Computed values

formula; case; method; remark; result
isolated Ba⁰–Bi⁰ atom pair; lowest electronic state found, unrestricted calculation; scalar-relativistic r2SCAN; spin-contaminated, so the true ground state's may differ; 2M_S at R = 0.7 Å 1
isolated Si⁰–Cr⁰ atom pair; lowest electronic state found, unrestricted calculation; scalar-relativistic r2SCAN; -; "2M_S at R = 1.2 Å 4; 2M_S at R = 1.3 Å 4; 2M_S at R = 1.4 Å 4; 2M_S at R = 1.5 Å 4"
isolated Xe⁰–Pt⁰ atom pair; lowest electronic state found, unrestricted calculation; scalar-relativistic ωB97M-V; unlike r2SCAN's; 2M_S at R = 0.7 Å 2
isolated Ne⁰–Rb⁰ atom pair; lowest electronic state found, unrestricted calculation; scalar-relativistic r2SCAN; -; 2M_S at R = 3 Å 1
isolated K⁰–Hf⁰ atom pair; lowest electronic state found, unrestricted calculation; scalar-relativistic LDA; unlike r2SCAN's; "2M_S at R = 0.4 Å 1; 2M_S at R = 0.6 Å 1; 2M_S at R = 0.7 Å 1"
isolated N⁰–Co⁰ atom pair; lowest electronic state found, unrestricted calculation; scalar-relativistic LDA; unlike r2SCAN's; "2M_S at R = 0.6 Å 0.00; 2M_S at R = 0.7 Å 0.00; 2M_S at R = 0.8 Å 0.00; 2M_S at R = 0.9 Å 0.00; 2M_S at R = 1 Å 0.00; 2M_S at R = 1.1 Å 0.00"
isolated N⁰–Lu⁰ atom pair; lowest electronic state found, unrestricted calculation; scalar-relativistic MP2; "less sure, as one determinant describes the pair poorly; unlike r2SCAN's"; "2M_S at R = 1.1 Å 2; 2M_S at R = 1.2 Å 2; 2M_S at R = 1.4 Å 0.00"
isolated Si⁰–Sc⁰ atom pair; lowest electronic state found, unrestricted calculation; scalar-relativistic r2SCAN; -; "2M_S at R = 1 Å 1; 2M_S at R = 1.1 Å 1; 2M_S at R = 1.2 Å 1; 2M_S at R = 1.3 Å 1; 2M_S at R = 1.4 Å 1; 2M_S at R = 1.5 Å 1"
isolated Zr⁰–Bi⁰ atom pair; lowest electronic state found, unrestricted calculation; scalar-relativistic CCSD(T); unlike r2SCAN's; 2M_S at R = 2 Å 1
isolated Ni⁰–Pd⁰ atom pair; lowest electronic state found, unrestricted calculation; scalar-relativistic Hartree-Fock; unlike r2SCAN's; "2M_S at R = 0.6 Å 2; 2M_S at R = 0.7 Å 2; 2M_S at R = 0.8 Å 2; 2M_S at R = 0.9 Å 2; 2M_S at R = 1 Å 2; 2M_S at R = 1.4 Å 2"
isolated Ne⁰–S⁰ atom pair; lowest electronic state found, unrestricted calculation; scalar-relativistic Hartree-Fock; unlike r2SCAN's; "2M_S at R = 0.15 Å 0.00; 2M_S at R = 0.2 Å 0.00; 2M_S at R = 0.25 Å 0.00"
an isolated pair of neutral C and Al atoms; lowest electronic state found, spin-unrestricted; scalar-relativistic ωB97M-V; unlike r2SCAN's; 2M_S at R = 1.5 Å 3
isolated O⁰–Hg⁰ atom pair; lowest electronic state found, unrestricted calculation; scalar-relativistic Hartree-Fock; unlike r2SCAN's; "2M_S at R = 1.6 Å 2; 2M_S at R = 1.8 Å 2"
isolated Mn⁰–Co⁰ atom pair; lowest electronic state found, unrestricted calculation; scalar-relativistic CCSD(T); unlike r2SCAN's; "2M_S at R = 0.25 Å 2; 2M_S at R = 0.35 Å 0.00; 2M_S at R = 1.3 Å 0.00; 2M_S at R = 2 Å 8"
isolated Zr⁰–Au⁰ atom pair; lowest electronic state found, unrestricted calculation; scalar-relativistic r2SCAN; -; "2M_S at R = 0.35 Å 1; 2M_S at R = 0.4 Å 3; 2M_S at R = 0.45 Å 3; 2M_S at R = 0.5 Å 5; 2M_S at R = 0.6 Å 5; 2M_S at R = 0.7 Å 3"
isolated Sn⁰–Cs⁰ atom pair; lowest electronic state found, unrestricted calculation; scalar-relativistic r2SCAN; -; "2M_S at R = 2.6 Å 3; 2M_S at R = 2.8 Å 3; 2M_S at R = 3 Å 3"
isolated V⁰–Ge⁰ atom pair; lowest electronic state found, unrestricted calculation; scalar-relativistic r2SCAN; spin-contaminated, so the true ground state's may differ; "2M_S at R = 1.8 Å 3; 2M_S at R = 2 Å 3; 2M_S at R = 2.2 Å 3"
isolated N⁰–Mn⁰ atom pair; lowest electronic state found, unrestricted calculation; scalar-relativistic Hartree-Fock; unlike r2SCAN's; "2M_S at R = 1.2 Å 4; 2M_S at R = 1.3 Å 4"
isolated Fe⁰–Te⁰ atom pair; lowest electronic state found, unrestricted calculation; scalar-relativistic CCSD(T); unlike r2SCAN's; "2M_S at R = 1 Å 0.00; 2M_S at R = 1.5 Å 4"
isolated Pd⁰–Hg⁰ atom pair; lowest electronic state found, unrestricted calculation; scalar-relativistic CCSD(T); unlike r2SCAN's; "2M_S at R = 1 Å 0.00; 2M_S at R = 1.2 Å 4"
isolated Cd⁰–In⁰ atom pair; lowest electronic state found, unrestricted calculation; scalar-relativistic LDA; unlike r2SCAN's; "2M_S at R = 0.5 Å 3; 2M_S at R = 1.5 Å 1"
isolated Ar⁰–Re⁰ atom pair; lowest electronic state found, unrestricted calculation; scalar-relativistic Hartree-Fock; unlike r2SCAN's; "2M_S at R = 1.1 Å 3; 2M_S at R = 1.2 Å 3; 2M_S at R = 1.6 Å 5; 2M_S at R = 1.8 Å 5"
an isolated pair of neutral Lu and W atoms; lowest electronic state found, spin-unrestricted; scalar-relativistic Hartree-Fock; unlike r2SCAN's; "2M_S at R = 0.45 Å 3; 2M_S at R = 1.6 Å 3; 2M_S at R = 2 Å 5; 2M_S at R = 2.2 Å 5"
neutral atomic iridium in the gas phase; lowest-energy spin-unrestricted solution found; scalar-relativistic r2SCAN; lacks spin-orbit coupling, which matters here; net number of unpaired spins 3
an isolated pair of neutral Ti and Tl atoms; lowest electronic state found, spin-unrestricted; scalar-relativistic MP2; unlike r2SCAN's; "2M_S at R = 1.8 Å 5; 2M_S at R = 2.2 Å 1; 2M_S at R = 2.4 Å 3"
isolated Ag⁰–Hg⁰ atom pair; lowest electronic state found, unrestricted calculation; scalar-relativistic ωB97M-V; unlike r2SCAN's; 2M_S at R = 0.5 Å 3
an isolated pair of neutral Na and Nb atoms; lowest electronic state found, spin-unrestricted; scalar-relativistic r2SCAN; -; "2M_S at R = 2.2 Å 6; 2M_S at R = 2.4 Å 6"
an isolated pair of neutral Ne and Au atoms; lowest electronic state found, spin-unrestricted; scalar-relativistic r2SCAN; -; "2M_S at R = 2 Å 1; 2M_S at R = 2.2 Å 1; 2M_S at R = 2.4 Å 1; 2M_S at R = 2.6 Å 1; 2M_S at R = 2.8 Å 1"
an isolated pair of neutral K and Te atoms; lowest electronic state found, spin-unrestricted; scalar-relativistic LDA; unlike r2SCAN's; 2M_S at R = 0.6 Å 1
an isolated pair of neutral Sr and Mo atoms; lowest electronic state found, spin-unrestricted; scalar-relativistic r2SCAN; "the basis may hold a barely bound electron too tightly; spin-contaminated, so the true ground state's may differ"; 2M_S at R = 0.35 Å 0.00
isolated H⁰–Re⁰ atom pair; lowest electronic state found, unrestricted calculation; scalar-relativistic r2SCAN; -; "2M_S at R = 0.07 Å 4; 2M_S at R = 0.1 Å 4; 2M_S at R = 0.125 Å 4; 2M_S at R = 0.15 Å 4; 2M_S at R = 0.2 Å 4; 2M_S at R = 0.25 Å 4"
isolated H⁰–Ti⁰ atom pair; lowest electronic state found, unrestricted calculation; scalar-relativistic r2SCAN; -; "2M_S at R = 0.25 Å 3; 2M_S at R = 0.3 Å 3; 2M_S at R = 0.35 Å 3; 2M_S at R = 0.4 Å 3; 2M_S at R = 0.45 Å 3; 2M_S at R = 0.5 Å 3"